Compound & Symmetry & Case & Theory & Remark & Result \\
\hline
cubic K2SnCl6(111) on a hexagonal Ba4Ta2O9(0001) substrate & - & - & r2SCAN+rVV10 & - & W_sep 0.599 J/m^2; shortest interfacial contact distance 2.57 Å; interface dipole barrier 1.00 eV \\
rock-salt KF(100) on a tetragonal K2MgH4(001) substrate & - & - & r2SCAN+rVV10 & - & W_sep 0.193 J/m^2; shortest interfacial contact distance 2.76 Å; interface dipole barrier -0.488 eV \\
Y2InGe2 & P4/mbm, tetragonal & (210) surface plane & DFT (r2SCAN) & - & γ_surf 0.8 J/m^2 \\
P63/mmc Be(0001) on Pnma Mg2SiO4(100), fit 2 & - & - & r2SCAN+rVV10 & this method failed a lab check: work of separation & W_sep 0.835 J/m^2 \\
two-layer Zr5P2Se4 & - & - & r2SCAN+rVV10 & this method failed a lab check: work of separation & work of separation W_sep 0.384 J/m^2 \\
hexagonal GaN(11-20)/orthorhombic Sr2Sn(100) interface & - & - & r2SCAN+rVV10 with HSE06 band edges & - & valence band offset (GaN relative to Sr2Sn) -2.09 eV; conduction band offset (GaN relative to Sr2Sn) 0.585 eV \\
Pbcn FeAl3Si2(001) on Pm-3m BaSnO3(110), fit 2 & - & - & r2SCAN+rVV10 with HSE06 band edges & this method failed a lab check: a barrier's change between two metals on one substrate & E_c − E_F at the interface -0.822 eV; E_F − E_v at the interface 3.41 eV \\
orthorhombic Ag3Sn(001) on a β-TeO3(10-11) substrate & - & - & r2SCAN+rVV10 & - & shortest interfacial contact distance 1.97 Å; interface dipole barrier -1.66 eV \\